Calculated properties

β-Si<sub>3</sub>N<sub>4</sub>(0001) with NH<sub>2</sub> and NH coverages of 6.0 and 6.0 nm⁻², etch step (*N)2(*NH)Si(SH) + HF(g) + H2O(g) → (*N)2SiF(SH) + *NH2 + H2O(g) (HF breaking the Si-N back bond (to *NH), with H2O as the proton's relay), A<sub>cell</sub> = 1.50 nm² by RPBE//r²SCAN+rVV10 (remark: not checked against measurements; a proton is already shared or passed in the adsorbed state) => co-adsorption energy of both molecules before reaction (negative if bound) -0.70 eV